When Pd12AgSn3 [P4/mmm, tetragonal] is calculated with DFT-LDA, the density of states within about 0.4 eV of the Fermi level is 0.723 states/eV per atom.
When As substituting for Ge (4-fold site) in Y2Pd4GaGe3 [C222] (1 in 9) is calculated with HSE06 hybrid DFT, the density of states within about 0.4 eV of the Fermi level is 0.394 states/eV per atom.
When Au(Cu) (site 1 of 2) in PtCu6Zn [P-6m2, hexagonal] (site fraction 1/18) is calculated with r2SCAN meta-GGA, the density of states within about 0.4 eV of the Fermi level is 0.328 states/eV per atom.
When Sr2AgPdNi2Au6 [C2, monoclinic] is calculated with WC (remark: doubtful), the density of states within about 0.4 eV of the Fermi level is 0.514 states/eV per atom.